Calculated properties

We ran DFT-r2SCAN on Ba2CuTeO6 (C2/m, monoclinic) and found that its splitting between the top valence band and the next same-spin band is 0.09 eV. When Rb4CeTb3S8 (R-3m, rhombohedral) is calculated with r2SCAN+rVV10, the splitting between the top valence band and the next same-spin band is 2.01 eV and the ΔE to VB top of opposite spin is 1.98 eV. We ran DFT-r2SCAN on EuAsO2Br (P21/m) and found that its splitting between the top valence band and the next same-spin band is 0.00 eV. When YMnO3 (P2_1/m, monoclinic) is calculated with r2SCAN+U, the splitting between the top valence band and the next same-spin band is 0.04 eV. When inverse spinel CoGa2O4 (Imma, orthorhombic) is calculated with r2SCAN+U, the splitting between the top valence band and the next same-spin band is 0.00 eV. We ran r2SCAN+U on Li3Fe(CO3)(PO4) (P2_1/m, monoclinic) and found that its splitting between the top valence band and the next same-spin band is 0.01 eV. When YMnInS3 (Pnma) is calculated with DFT-r2SCAN, the splitting between the top valence band and the next same-spin band is 0.00 eV. When Na6VI8 (Fm-3m) is calculated with r2SCAN+U+rVV10, the splitting between the top valence band and the next same-spin band is 0.00 eV. When NiFeF4 (Pnc2, orthorhombic) is calculated with r2SCAN+U, the splitting between the top valence band and the next same-spin band is 1.84 eV. When Na2LiCeBr6 (P2_1/c, monoclinic) is calculated with r2SCAN+U, the splitting between the top valence band and the next same-spin band is 0.00 eV and the ΔE to VB top of opposite spin is 1.34 eV. We ran DFT-r2SCAN on Ba2NdCu2NbO8 (P4/mmm, tetragonal) and found that its splitting between the top valence band and the next same-spin band is 0.00 eV. We ran r2SCAN+U on BaCaNiF7 (P2_1/c, monoclinic) and found that its splitting between the top valence band and the next same-spin band is 0.00 eV. When CuHgPtO4 (Imma, orthorhombic) is calculated with DFT-r2SCAN, the splitting between the top valence band and the next same-spin band is 0.16 eV. We ran r2SCAN+rVV10 on CdRuCl6 (C2/m, monoclinic) and found that its splitting between the top valence band and the next same-spin band is 0.58 eV. We ran r2SCAN+U+rVV10 on LiFe2Cl6 (C2, monoclinic) and found that its splitting between the top valence band and the next same-spin band is 0.71 eV. We ran DFT-r2SCAN on Cu2(AsO4)Cl (P2_1/m, monoclinic) and found that its splitting between the top valence band and the next same-spin band is 0.00 eV. When Ba4HfRu3O12 (R-3m, rhombohedral) is calculated with DFT-r2SCAN, the splitting between the top valence band and the next same-spin band is 0.00 eV. When C12H8CoN10 (C2/m, monoclinic) is calculated with r2SCAN+rVV10, the splitting between the top valence band and the next same-spin band is 0.47 eV and the ΔE to VB top of opposite spin is 0.31 eV. We ran r2SCAN+rVV10 on Cd4MnTe4Se (I-4, tetragonal) and found that its splitting between the top valence band and the next same-spin band is 0.00 eV. When RePCl9 (P-1, triclinic) is calculated with r2SCAN+rVV10, the splitting between the top valence band and the next same-spin band is 0.01 eV. When Cs2NbI4Cl2 (I4/mmm, tetragonal) is calculated with r2SCAN+rVV10, the splitting between the top valence band and the next same-spin band is 0.67 eV. We ran r2SCAN+rVV10 on LuCmTe3 (Cmcm, orthorhombic) and found that its splitting between the top valence band and the next same-spin band is 0.27 eV. We ran DFT-r2SCAN on Cu4ZnFeGe2S8 (Amm2) and found that its splitting between the top valence band and the next same-spin band is 0.00 eV. When LiCaUBr6 (P-31c, trigonal) is calculated with r2SCAN+U, the splitting between the top valence band and the next same-spin band is 0.00 eV and the ΔE to VB top of opposite spin is 2.17 eV.